Simulation summary

compound, functional, shortest interatomic distance to O at the equilibrium adsorption site (lowest in energy) [Å], "vertical adatom height in the most favourable adsorption site, referenced to the clean surface's outermost atom [Å]", Bader charge at the most stable site [e], unsigned Hirshfeld spin moment of the adatom in its ground-state adsorption site [μ_B]
"In adatom on adsorbate-free, siloxane-terminated α-quartz SiO2(0001), single-adatom limit", r2SCAN+rVV10, 3.05, 2.59, 0.08, 0.84